According to DFT-HSE06, Na3LaNd2Se6 (#12) (remark: 4f levels left out) has a computed lowest direct bandgap of 2.97 eV.
At the DFT-HSE06 level, FeP2O7 (#9) shows a highest Fe on-site moment magnitude within atom-centered spheres of 3.98 μ_B and a highest O on-site moment magnitude within atom-centered spheres of 0.53 μ_B.